Calculated properties

Task: estimate the r2SCAN meta-GGA result for a scandium–oxygen divacancy in cubic scandium sesquioxide in Ia-3, #206 (defect charge -1, Sc site with CN = 6, host d(Sc–O) = 2.08–2.16 Å) (remark: such values missed their lab check, which had only other elements).
Answer: initial-state chemical shift of the scandium 2p binding energy for one atom 2.7 Å from the centre of the defect, referenced to the perfect lattice -0.41 eV, Sc 2p core-electron binding energy shift ΔCEBE referenced to defect-free bulk (initial-state model, mean of 2 atoms at a distance of 3.1 Å from the defect centre) -0.06 eV, initial-state chemical shift of the scandium 2p binding energy for one atom 3.4 Å from the centre of the defect, referenced to the perfect lattice -0.50 eV, initial-state chemical shift of the scandium 2p binding energy for one atom 3.5 Å from the centre of the defect, referenced to the perfect lattice -0.39 eV, Sc 2p core-electron binding energy shift ΔCEBE referenced to defect-free bulk (initial-state model, mean of 2 atoms at a distance of 3.8 Å from the defect centre) -0.51 eV and initial-state chemical shift of the scandium 2p binding energy for one atom 4.0 Å from the centre of the defect, referenced to the perfect lattice -0.55 eV